Compound  Symmetry  Method  Volume [Å³ per atom]
AlHf4C2  P63/mmc  r²SCAN+rVV10  16
Ta2RaO6  Cmcm  r2SCAN meta-GGA  14